formula	space group	case	theory	chlorine adsorption energy calculated with the RPBE functional [eV]	adsorption energy of OH calculated with the RPBE functional [eV]	difference in adsorption energy (Cl minus OH) calculated with the RPBE functional [eV]
Ti3N	R-3c, no. 167	(11-23) surface plane, slab: large	RPBE	-2.88	-2.69	-0.189